| Formula | Symmetry | System | Method | Remark | Energy of formation [eV] |
|---|---|---|---|---|---|
| Ru₁₂MoW₃ | Pmm2, no. 25 | neutral antisite W on the Ru sublattice (site 2 of 8), 32-atom supercell, referenced to the pure elements | HSE06 | doubtful: it includes the strain energy of another functional's geometry | 0.38 |
| NbTaK₂O₆ | Cm, no. 8 | neutral O vacancy (site 4 of 4), 30-atom supercell, referenced to the pure elements | r²SCAN+D3(BJ) | doubtful: it includes the strain energy of another functional's geometry | 6.42 |